Computed values

Compound, System, Functional, Remark, Activation energy in the easiest direction minus the bulk's [eV], "Activation energy in the easiest direction minus the bulk's, plus the segregation energy [eV]"
F diffusion along the coincidence interface of Ru(0001) with Si-terminated 3C-SiC(111), "matched at 4:3 surface cells, rotated by 30°, SiC strained by 1.4% and 1.4%", r2SCAN, this method missed its lab check; an idealized interface; not relaxed in its magnetic state, -0.03, -3.06